- Ga2 Mg1 N4 Sn1 (I-42m): DFT (PBEsol) (remark: doubtful) mean electronic dielectric constant ε_∞ 6.354, long-wavelength index of refraction (isotropic average) 2.521
- At3 Ca2 P3 Sr4 (C2/m): DFT (PBEsol) mean electronic dielectric constant ε_∞ 6.413, long-wavelength index of refraction (isotropic average) 2.532